DFT results

Within DD-PBE0 on HSE06 geometries, the C_N–C_N center in sinoite (disilicon dinitride oxide) (net charge 0, spin quantum number 1, approx. C1 local symmetry) (remark: such values missed their lab check; not corrected for spin contamination) is found to have an electron spin dipole-dipole part of the fine-structure parameter D of 2818 MHz and an unsigned ZFS E value (electron spin dipolar term only) of 632 MHz.
Within HSE06, the Sc_Ga–N_i center in gallium(III) nitride (charge state +1, S = 1, approximately Cs symmetry) (remark: such values missed their lab check; not corrected for spin contamination; values under 150 MHz may be the supercell's) is found to have an electron spin dipole-dipole part of the fine-structure parameter D of 18693 MHz and an unsigned ZFS E value (electron spin dipolar term only) of 146 MHz.